Calculated properties

compound & case & functional & remark & result \\
\hline
an isolated pair of neutral Pd and Re atoms & lowest electronic state found, classical scattering by the repulsive part of the potential, Re striking Pd at rest, by laboratory energy & scalar-relativistic r2SCAN & not checked against measurements & nuclear stopping cross section per target atom at a projectile energy of 275 eV 629 eV Å²; nuclear stopping cross section per target atom at a projectile energy of 825 eV 1270 eV Å²; nuclear stopping cross section per target atom at a projectile energy of 2750 eV 2530 eV Å²; nuclear stopping cross section per target atom at a projectile energy of 8249 eV 4310 eV Å² \\
an isolated pair of neutral Ar and Pd atoms & lowest electronic state found, classical scattering by the repulsive part of the potential, Ar striking Pd at rest, by laboratory energy & scalar-relativistic r2SCAN & not checked against measurements & nuclear stopping cross section per target atom at a projectile energy of 138 eV 211 eV Å²; nuclear stopping cross section per target atom at a projectile energy of 413 eV 393 eV Å²; nuclear stopping cross section per target atom at a projectile energy of 1375 eV 712 eV Å²; nuclear stopping cross section per target atom at a projectile energy of 4126 eV 1040 eV Å² \\
isolated system of one neutral oxygen atom and one neutral fluorine atom & lowest electronic state found, classical scattering by the repulsive part of the potential, O striking F at rest, by laboratory energy & scalar-relativistic r2SCAN & not checked against measurements; the basis may hold a barely bound electron too tightly & nuclear stopping cross section per target atom at a projectile energy of 184 eV 121 eV Å²; nuclear stopping cross section per target atom at a projectile energy of 553 eV 205 eV Å²; nuclear stopping cross section per target atom at a projectile energy of 1842 eV 296 eV Å²; nuclear stopping cross section per target atom at a projectile energy of 5526 eV 312 eV Å² \\
an isolated pair of neutral B and Cd atoms & lowest electronic state found, classical scattering by the repulsive part of the potential, Cd striking B at rest, by laboratory energy & scalar-relativistic r2SCAN & not checked against measurements & nuclear stopping cross section per target atom at a projectile energy of 1140 eV 452 eV Å²; nuclear stopping cross section per target atom at a projectile energy of 3420 eV 778 eV Å²; nuclear stopping cross section per target atom at a projectile energy of 11399 eV 1200 eV Å²; nuclear stopping cross section per target atom at a projectile energy of 34197 eV 1540 eV Å² \\
an isolated pair of neutral Se and I atoms & lowest electronic state found, classical scattering by the repulsive part of the potential, I striking Se at rest, by laboratory energy & scalar-relativistic r2SCAN & not checked against measurements & nuclear stopping cross section per target atom at a projectile energy of 261 eV 640 eV Å²; nuclear stopping cross section per target atom at a projectile energy of 782 eV 1190 eV Å²; nuclear stopping cross section per target atom at a projectile energy of 2607 eV 2180 eV Å²; nuclear stopping cross section per target atom at a projectile energy of 7821 eV 3410 eV Å² \\
an isolated pair of neutral K and Zn atoms & lowest electronic state found, classical scattering by the repulsive part of the potential, K striking Zn at rest, by laboratory energy & scalar-relativistic r2SCAN & not checked against measurements & nuclear stopping cross section per target atom at a projectile energy of 160 eV 258 eV Å²; nuclear stopping cross section per target atom at a projectile energy of 479 eV 443 eV Å²; nuclear stopping cross section per target atom at a projectile energy of 1598 eV 767 eV Å²; nuclear stopping cross section per target atom at a projectile energy of 4794 eV 1130 eV Å² \\
isolated system of one neutral nickel atom and one neutral barium atom & lowest electronic state found, classical scattering by the repulsive part of the potential, Ni striking Ba at rest, by laboratory energy & scalar-relativistic r2SCAN & not checked against measurements & nuclear stopping cross section per target atom at a projectile energy of 143 eV 249 eV Å²; nuclear stopping cross section per target atom at a projectile energy of 428 eV 490 eV Å²; nuclear stopping cross section per target atom at a projectile energy of 1427 eV 935 eV Å²; nuclear stopping cross section per target atom at a projectile energy of 4282 eV 1490 eV Å² \\
an isolated pair of neutral Ti and Ru atoms & lowest electronic state found, classical scattering by the repulsive part of the potential, Ru striking Ti at rest, by laboratory energy & scalar-relativistic r2SCAN & not checked against measurements & nuclear stopping cross section per target atom at a projectile energy of 311 eV 481 eV Å²; nuclear stopping cross section per target atom at a projectile energy of 933 eV 952 eV Å²; nuclear stopping cross section per target atom at a projectile energy of 3111 eV 1820 eV Å²; nuclear stopping cross section per target atom at a projectile energy of 9334 eV 2780 eV Å² \\
isolated system of one neutral boron atom and one neutral rubidium atom & lowest electronic state found, classical scattering by the repulsive part of the potential, B striking Rb at rest, by laboratory energy & scalar-relativistic r2SCAN & not checked against measurements & nuclear stopping cross section per target atom at a projectile energy of 113 eV 57.3 eV Å²; nuclear stopping cross section per target atom at a projectile energy of 338 eV 90.8 eV Å²; nuclear stopping cross section per target atom at a projectile energy of 1126 eV 131 eV Å²; nuclear stopping cross section per target atom at a projectile energy of 3379 eV 159 eV Å² \\
isolated system of one neutral vanadium atom and one neutral copper atom & lowest electronic state found, classical scattering by the repulsive part of the potential, Cu striking V at rest, by laboratory energy & scalar-relativistic r2SCAN & not checked against measurements & nuclear stopping cross section per target atom at a projectile energy of 225 eV 353 eV Å²; nuclear stopping cross section per target atom at a projectile energy of 674 eV 647 eV Å²; nuclear stopping cross section per target atom at a projectile energy of 2247 eV 1150 eV Å²; nuclear stopping cross section per target atom at a projectile energy of 6742 eV 1810 eV Å² \\
isolated system of one neutral sulfur atom and one neutral palladium atom & lowest electronic state found, classical scattering by the repulsive part of the potential, Pd striking S at rest, by laboratory energy & scalar-relativistic r2SCAN & not checked against measurements & nuclear stopping cross section per target atom at a projectile energy of 432 eV 560 eV Å²; nuclear stopping cross section per target atom at a projectile energy of 1296 eV 1070 eV Å²; nuclear stopping cross section per target atom at a projectile energy of 4319 eV 1890 eV Å²; nuclear stopping cross section per target atom at a projectile energy of 12958 eV 2750 eV Å² \\
an isolated pair of neutral Kr and Nb atoms & lowest electronic state found, classical scattering by the repulsive part of the potential, Nb striking Kr at rest, by laboratory energy & scalar-relativistic r2SCAN & not checked against measurements & nuclear stopping cross section per target atom at a projectile energy of 211 eV 525 eV Å²; nuclear stopping cross section per target atom at a projectile energy of 633 eV 963 eV Å²; nuclear stopping cross section per target atom at a projectile energy of 2109 eV 1680 eV Å²; nuclear stopping cross section per target atom at a projectile energy of 6326 eV 2630 eV Å² \\
isolated system of one neutral neon atom and one neutral titanium atom & lowest electronic state found, classical scattering by the repulsive part of the potential, Ti striking Ne at rest, by laboratory energy & scalar-relativistic r2SCAN & not checked against measurements & nuclear stopping cross section per target atom at a projectile energy of 337 eV 360 eV Å²; nuclear stopping cross section per target atom at a projectile energy of 1012 eV 577 eV Å²; nuclear stopping cross section per target atom at a projectile energy of 3372 eV 922 eV Å²; nuclear stopping cross section per target atom at a projectile energy of 10116 eV 1170 eV Å² \\
isolated system of one neutral scandium atom and one neutral tantalum atom & lowest electronic state found, classical scattering by the repulsive part of the potential, Sc striking Ta at rest, by laboratory energy & scalar-relativistic r2SCAN & not checked against measurements & nuclear stopping cross section per target atom at a projectile energy of 125 eV 163 eV Å²; nuclear stopping cross section per target atom at a projectile energy of 375 eV 311 eV Å²; nuclear stopping cross section per target atom at a projectile energy of 1248 eV 579 eV Å²; nuclear stopping cross section per target atom at a projectile energy of 3745 eV 919 eV Å² \\
an isolated pair of neutral P and Zn atoms & lowest electronic state found, classical scattering by the repulsive part of the potential, P striking Zn at rest, by laboratory energy & scalar-relativistic r2SCAN & not checked against measurements & nuclear stopping cross section per target atom at a projectile energy of 147 eV 194 eV Å²; nuclear stopping cross section per target atom at a projectile energy of 442 eV 346 eV Å²; nuclear stopping cross section per target atom at a projectile energy of 1474 eV 599 eV Å²; nuclear stopping cross section per target atom at a projectile energy of 4421 eV 839 eV Å² \\
isolated system of one neutral aluminum atom and one neutral scandium atom & lowest electronic state found, classical scattering by the repulsive part of the potential, Al striking Sc at rest, by laboratory energy & scalar-relativistic r2SCAN & not checked against measurements & nuclear stopping cross section per target atom at a projectile energy of 160 eV 243 eV Å²; nuclear stopping cross section per target atom at a projectile energy of 480 eV 393 eV Å²; nuclear stopping cross section per target atom at a projectile energy of 1600 eV 570 eV Å²; nuclear stopping cross section per target atom at a projectile energy of 4801 eV 749 eV Å² \\